Compound	Space group	Theory	Crystal density [g/cm3]
ordered CuAlTe0.3S1.7	Pm	SCAN	3.92